{"formula": "HF adsorbed on amorphous Al2O3 with 7.2 OH per nm²", "case": "coverage 0.90 per nm², reacted: split into F (on Al) and H (on O), 1 F-H bond opened", "xc": "HSE06-D3//r2SCAN+rVV10", "remark": "not checked against measurements; one small patch, and a learned potential made the glass; the surface is metastable, as it has a lower form; other products may be lower", "E_ads for reactive adsorption from the gas phase (negative if exothermic) [eV]": -0.96}
{"formula": "bare Cu(111) slab", "case": "intact adsorbed tBuCOOH, surface coverage 1.14 nm⁻²", "xc": "r2SCAN on r2SCAN+rVV10 geometries", "Φ (with adsorbate) [eV]": 3.86}
{"formula": "H-terminated 4H-SiC(11-20)", "case": "neutral Ge atom on Si's site, calculated in a cell of 1.07 square nanometers", "xc": "RPBE//r2SCAN+rVV10", "remark": "r2SCAN+rVV10 missed its lab check", "segregation energy from the fifth atomic layer to the top atomic layer (negative if favourable) [eV]": -0.25, "segregation energy from the fifth atomic layer to the second atomic layer (negative if favourable) [eV]": -0.03, "segregation energy from the fifth atomic layer to the third atomic layer (negative if favourable) [eV]": -0.01, "segregation energy from the fifth atomic layer to the fourth atomic layer (negative if favourable) [eV]": 0.00}
{"formula": "a free-standing (010) film of 6 cation layers cut from antipolar orthorhombic (Pbca) ZrO2", "case": "indexed on a 10.1 × 5.3 × 5.1 Å cell, with 2 × (O replaced by NH) on each face per 51 Å² cell", "xc": "r2SCAN+rVV10", "remark": "not checked against measurements; sensitive to the arrangement of H; the k-mesh can miss a band edge", "electron affinity measured from the bulk EC to the mean of the two surface vacuum levels [eV]": 3.09}
{"formula": "aqueous half-reaction [Cu(C3H4N2)(H2O)5]²⁺ + e⁻ ⇌ [Cu(C3H4N2)(H2O)3]⁺ + 2 H2O", "case": "ligand, in any protonation state: pyrazole", "xc": "r2SCAN-D4/SMD//B3LYP-D4 with 12 explicit outer waters", "remark": "the method's mean absolute error on like measurements is 0.30 V", "standard redox potential (vs. SHE) [V]": 0.32}
{"formula": "Ru(0001) with adsorbed CH3N(CH2)NH2", "xc": "rev-vdW-DF2", "shortest C–Ru bond length between adsorbate and surface [Å]": 2.14, "shortest N–Ru bond length between adsorbate and surface [Å]": 2.18, "d_max(C-N) within the adsorbate [Å]": 1.49, "N–N bond length in the adsorbate [Å]": 1.46}
{"formula": "gas-phase electron-impact dissociative ionization InCl2(AsH3) + e⁻ → Cl⁺ + InCl(AsH3) + 2e⁻", "xc": "CCSD(T)//ωB97X-D3(BJ)", "remark": "not checked against measurements", "thermochemical reaction threshold ΔE(0 K) [eV]": 14.88}
{"formula": "amorphous SiO2 with 1.4 free OH per nm²", "case": "recoil ejection of H from the surface, kick along the outward normal to the H atom, which has 1 H-O bond to the surface and is outermost, 1.45 nm² cell at 0 K", "xc": "r²SCAN", "remark": "a learned potential made the glass", "interatomic distance in the H–O bond to the surface before momentum transfer [Å]": 0.96, "atoms-in-molecules (AIM) charge on the kicked H before the impulse [e]": 0.65, "average net atomic charge (Bader) per O atom bonded to it before the recoil is applied [e]": -1.44}